Compound	Symmetry	Functional	Remark	Formation energy [eV per atom]
TiMoCN	#164	optB88-vdW	-	-0.83
Ba2SnGeO6	#4	DFT-r2SCAN	-	-2.37
SrPdAu4	#187	DFT-r2SCAN	-	-0.54
Y2InGaN4	#38	DFT-r2SCAN	-	-0.89
Gd3TiO	P-4m2	DFT-r2SCAN	doubtful	-1.07
In4NP2As	#8	MACE-MPA-0 (machine-learned potential)	-	-0.09
SbNTe	P21/c	HSE06+D3(BJ)	-	0.09
CuZnHgBSe4	#82	DFT-r2SCAN	-	-0.36
LiZrCu4	#216	PET-OMAD-S (machine-learned potential)	-	-0.12
Cs2Li2ZrSe4	#21	DFT-PBEsol	-	-1.32
HgIn2Te2Se2	P2	PET-OMAD-S (machine-learned potential)	-	-0.34
YHfZn2	#123	DFT (LDA)	-	-0.27
AgCuZnSiS4	#82	DFT-PBEsol	-	-0.53
CaMg5Bi4	P-3m1	DFT-PBEsol	-	-0.40
Rh3Pd3Zn3In2Ga	Cmm2	PET-OMat-S (machine-learned potential)	-	-0.50
W5Nb3	Pm	DFT-HSE06	doubtful: it includes the strain energy of another functional's geometry	0.14
SiC2P4	#224	DFT-r2SCAN	-	1.54
Al4Pt2GaGe	#187	DFT-r2SCAN	-	-0.34
TaV2W2Mo	#38	DFT-PBEsol	-	-0.07
Mg4GeSe5	#87	DFT-PBEsol	-	-1.05
ZnMg4Se2Te3	I-4m2	DFT-PBEsol	-	-0.88
eta-Ti3N2	#166	DFT-r2SCAN	-	-1.68
Zr4Te3Se	#5	DFT-HSE06	-	-1.17
AuAlS2	#72	rev-vdW-DF2	-	-0.80
HfCl2I2	P2/c	DFT (LDA)	doubtful: it includes the strain energy of another functional's geometry	-1.65
Ga5N2PSbAs	#8	PET-MAD-S 1.6 (machine-learned potential)	-	-0.19
FeNi3	#139	DFT-HSE06	-	-0.20
BeO2	Pa-3	DFT-PBEsol	-	-1.53
BiInSe2	R-3m	DFT-PBEsol	-	-0.38
Y2PtN2	#139	MACE-MPA-0 (machine-learned potential)	-	-1.39
LiTaO2	#194	DFT-r2SCAN	-	-2.59
Rb2CdHgSb2	#187	DFT-r2SCAN	-	-0.50